Computed values

Q: What does RPBE//rev-vdW-DF2 give for the reaction Si2Cl6(g) → 1/2 Si(s) + 3/2 SiCl4(g) (remark: not checked against measurements)?
A: The electronic energy change of the reaction, ΔE is -0.11 eV, the Gibbs free energy of reaction at 200 °C and 1 bar partial pressure of each gas is -0.38 eV, the Gibbs free energy of reaction at 300 °C and 1 bar partial pressure of each gas is -0.42 eV and the Gibbs free energy of reaction at 400 °C and 1 bar partial pressure of each gas is -0.47 eV.

Task: estimate the RPBE//rev-vdW-DF2 result for the reaction NbF5(g) + 13/4 SiH4(g) → NbSi2(s) + 5/4 SiF4(g) + 13/2 H2(g) (remark: this method missed its lab check, putting depositions too far uphill).
Answer: electronic energy change of the reaction, ΔE -2.74 eV, Gibbs free energy of reaction at 200 °C and 1 bar partial pressure of each gas -4.39 eV, Gibbs free energy of reaction at 300 °C and 1 bar partial pressure of each gas -4.70 eV and Gibbs free energy of reaction at 400 °C and 1 bar partial pressure of each gas -5.02 eV

Q: What does r²SCAN+rVV10//rev-vdW-DF2 give for the overall ALD reaction Ru(PF3)5(g) + 15 CH3CH(CH3)OH(g) → Ru(s) + 15 CH3C(CH3)O(g) + 5 PH3(g) + 15 HF(g) (remark: this method missed its lab check, putting depositions too far uphill)?
A: The electronic energy change of the reaction, ΔE is 23.35 eV, the Gibbs free energy of reaction at 200 °C and 1 bar partial pressure of each gas is 5.78 eV, the Gibbs free energy of reaction at 300 °C and 1 bar partial pressure of each gas is 2.69 eV and the Gibbs free energy of reaction at 400 °C and 1 bar partial pressure of each gas is -0.41 eV.

Task: estimate the r²SCAN+rVV10//rev-vdW-DF2 result for the reaction Rh(CH2CHCH2)3(g) + 3/4 CH3OH(g) → Rh(s) + 3 CH3CHCH2(g) + 3/4 CO(g) (remark: this method missed its lab check, putting depositions too far uphill).
Answer: electronic energy change of the reaction, ΔE -0.64 eV, Gibbs free energy of reaction at 200 °C and 1 bar partial pressure of each gas -2.51 eV, Gibbs free energy of reaction at 300 °C and 1 bar partial pressure of each gas -2.87 eV and Gibbs free energy of reaction at 400 °C and 1 bar partial pressure of each gas -3.22 eV

Q: What does rev-vdW-DF2 give for the overall ALD reaction Mo(C6H6)(CO)3(g) + 6 O2(g) → Mo(s) + 6 CO2(g) + 3 CO(g) + 3 H2(g) (remark: this method missed its lab check, putting depositions too far uphill)?
A: The electronic energy change of the reaction, ΔE is -21.24 eV, the Gibbs free energy of reaction at 200 °C and 1 bar partial pressure of each gas is -24.80 eV, the Gibbs free energy of reaction at 300 °C and 1 bar partial pressure of each gas is -25.43 eV and the Gibbs free energy of reaction at 400 °C and 1 bar partial pressure of each gas is -26.07 eV.

Q: What does RPBE//rev-vdW-DF2 give for the reaction 11 Al(C2H5)3(g) + RuF5(g) → RuAl6(s) + 5 Al(C2H5)2F(g) + 23/2 C2H4(g) + 23/2 C2H6(g) (remark: this method missed its lab check, putting depositions too far uphill)?
A: The electronic energy change of the reaction, ΔE is -13.88 eV, the Gibbs free energy of reaction at 200 °C and 1 bar partial pressure of each gas is -23.87 eV, the Gibbs free energy of reaction at 300 °C and 1 bar partial pressure of each gas is -25.85 eV and the Gibbs free energy of reaction at 400 °C and 1 bar partial pressure of each gas is -27.75 eV.

Q: What does optB88-vdW//rev-vdW-DF2 give for the reaction NiCp(NO)(g) + Si2H6(g) → NiSi2(s) + CpH(g) + 5/2 H2(g) + NO(g) (remark: this method missed its lab check, putting depositions too far uphill)?
A: The electronic energy change of the reaction, ΔE is -0.30 eV, the Gibbs free energy of reaction at 200 °C and 1 bar partial pressure of each gas is -1.74 eV, the Gibbs free energy of reaction at 300 °C and 1 bar partial pressure of each gas is -2.02 eV and the Gibbs free energy of reaction at 400 °C and 1 bar partial pressure of each gas is -2.30 eV.

Task: estimate the RPBE//rev-vdW-DF2 result for the overall reaction MoF5(g) + (13/8) Si2H6(g) = MoSi2(s) + (5/4) SiF4(g) + (39/8) H2(g) (remark: this method missed its lab check, putting depositions too far uphill).
Answer: electronic energy change of the reaction, ΔE -6.71 eV, Gibbs free energy of reaction at 200 °C and 1 bar partial pressure of each gas -8.15 eV, Gibbs free energy of reaction at 300 °C and 1 bar partial pressure of each gas -8.42 eV and Gibbs free energy of reaction at 400 °C and 1 bar partial pressure of each gas -8.69 eV

Q: What does optB88-vdW//rev-vdW-DF2 give for the reaction RhH(PF3)4(g) + 2 Al(CH3)2Cl(g) → RhAl(s) + Al(CH3)Cl2(g) + 4 PF3(g) + 2 CH3(g) + CH4(g) (remark: this method missed its lab check, putting depositions too far uphill)?
A: The electronic energy change of the reaction, ΔE is 2.88 eV, the Gibbs free energy of reaction at 200 °C and 1 bar partial pressure of each gas is -0.78 eV, the Gibbs free energy of reaction at 300 °C and 1 bar partial pressure of each gas is -1.46 eV and the Gibbs free energy of reaction at 400 °C and 1 bar partial pressure of each gas is -2.13 eV.

Q: What does rev-vdW-DF2 give for the reaction 7 Al3Ti(s) + Ti(N(CH3)2)4(g) → 4 AlN(s) + 8 TiC(s) + 17 Al(s) + 12 H2(g) (remark: this method missed its lab check, putting depositions too far uphill)?
A: The electronic energy change of the reaction, ΔE is -10.62 eV, the Gibbs free energy of reaction at 200 °C and 1 bar partial pressure of each gas is -19.05 eV, the Gibbs free energy of reaction at 300 °C and 1 bar partial pressure of each gas is -20.24 eV and the Gibbs free energy of reaction at 400 °C and 1 bar partial pressure of each gas is -21.45 eV.

Task: estimate the r²SCAN+rVV10//rev-vdW-DF2 result for the reaction RuH2(PF3)4(g) + Al(CH3)3(g) + 1/2 H2(g) → RuAl(s) + 4 PF3(g) + 3 CH4(g) (remark: this method missed its lab check, putting depositions too far uphill).
Answer: electronic energy change of the reaction, ΔE -0.39 eV, Gibbs free energy of reaction at 200 °C and 1 bar partial pressure of each gas -3.29 eV, Gibbs free energy of reaction at 300 °C and 1 bar partial pressure of each gas -3.88 eV and Gibbs free energy of reaction at 400 °C and 1 bar partial pressure of each gas -4.46 eV

Q: What does RPBE//rev-vdW-DF2 give for the reaction WOF4(g) + 5 SiH3Cl(g) → WSi2(s) + 2 SiF2(g) + SiO(g) + 5 H2(g) + 5 HCl(g) (remark: this method missed its lab check, putting depositions too far uphill)?
A: The electronic energy change of the reaction, ΔE is 4.15 eV, the Gibbs free energy of reaction at 200 °C and 1 bar partial pressure of each gas is -0.29 eV, the Gibbs free energy of reaction at 300 °C and 1 bar partial pressure of each gas is -1.14 eV and the Gibbs free energy of reaction at 400 °C and 1 bar partial pressure of each gas is -1.99 eV.